Calculations on an In atom (with a share of the trapped electrons; neighbours O at 2.16, 2.21 and 2.33 Å; H at 1.91 Å; nearest metal Ga at 2.55 Å; 1.74 Å from the defect) at an O vacancy holding one H (charge -1; as H on metal; the missing O was bonded to 2 In, 1 Ga and 1 Zn; nearest metals In at 1.7 Å, Zn at 2.2 Å, Ga at 2.3 Å, In at 3.1 Å and Ga at 3.4 Å) in amorphous InGaZnO_x (In/Ga/Zn molar ratio 2/3/1) with r²SCAN ΔSCF (remark: not checked against measurements; a learned potential made the glass; it may ionize in a larger cell; metals trap two of the electrons, and in HSE06 such forms are almost never as stable as charge +1; without the cell's charged background, about 0.2 eV higher per unit of positive charge) yield an In 3d core-level binding energy shift relative to the In average in the defect-free film of -0.41 eV.

With HSE06 ΔSCF on r²SCAN geometries, we obtain for an In atom (with a share of the trapped electrons; neighbours O at 2.13, 2.20, 2.21, 2.25 and 2.33 Å; nearest metal In at 3.02 Å; 2.36 Å from the defect) at an O vacancy holding one H (charge -1; as H on metal; the missing O was bonded to 4 In; nearest metals In at 1.7 Å, In at 2.3 Å, In at 2.4 Å, In at 2.7 Å and In at 3.2 Å) in amorphous InGaO_x (In/Ga = 3/1) (remark: not checked against measurements; a learned potential made the glass; it may ionize in a larger cell; metals trap two of the electrons, and in HSE06 such forms are almost never as stable as charge +1; without the cell's charged background, about 0.2 eV higher per unit of positive charge) an In 3d core-level binding energy shift relative to the In average in the defect-free film of -0.64 eV.

With LAK ΔSCF on r²SCAN geometries, we obtain for an In atom (neighbours O at 2.11, 2.11, 2.16, 2.20, 2.31 and 2.55 Å; nearest metal Zn at 3.01 Å) in amorphous InZnO_x (In/Zn = 1/3) (quenched, defect-free, sample ID 7) (remark: not checked against measurements; a learned potential made the glass) an In 3d core-level binding energy shift relative to the In average in the defect-free film of 0.43 eV.

Calculations on an In atom (neighbours O at 2.06, 2.11, 2.24, 2.26 and 2.44 Å; H at 1.86 Å; nearest metal Zn at 3.13 Å; 1.86 Å from the defect) at an O vacancy holding two H (charge +2; as one H on metal and a hydroxyl; the missing O was bonded to 2 In and 2 Zn; nearest metals In at 1.9 Å, Zn at 2.1 Å, Zn at 2.2 Å, In at 2.6 Å and Zn at 3.7 Å) in amorphous In-Ga-Zn oxide (In:Ga:Zn = 5:1:3) with HSE06 ΔSCF on r²SCAN geometries (remark: not checked against measurements; a learned potential made the glass; without the cell's charged background, about 0.2 eV higher per unit of positive charge) yield an In 3d core-level binding energy shift relative to the In average in the defect-free film of 0.18 eV.